First-principles data

PBE gives Au3Ho3Sb4 [I-43d] a volume per atom of 24.4 Å^3/atom.
PBE predicts that B3Be [P-43m] (no spin) has an incompressibility of 208 GPa.
r2SCAN+rVV10 gives F8HgSn [Cmmm] a volume per atom of 14.2 Å^3/atom.
r²SCAN gives Li2O6TeTi [Pnn2] a volumetric mass density of 4.54 g/cc, a decomposition energy ΔEd (compound minus competing phases) of -15 meV per atom and an E_coh per atom of 4.90 eV/atom.
r2SCAN+D3 predicts that SbSeOF7 [P1] has a volume per atom of 15.1 Å^3/atom.
PBE gives PtSSn [Pmn2_1] a volume per atom of 20.6 Å^3/atom.
r²SCAN gives Li2Mg5Ni3O10 [P-1] a shear modulus of elasticity of 111 GPa and a modulus of elasticity of 270 GPa.
spin-polarised G0W0@r2SCAN predicts that ClCo [Fm-3m] (start: r²SCAN) has a lowest empty d level relative to the conduction band minimum (G0W0 on top of r²SCAN) of 1.27 eV.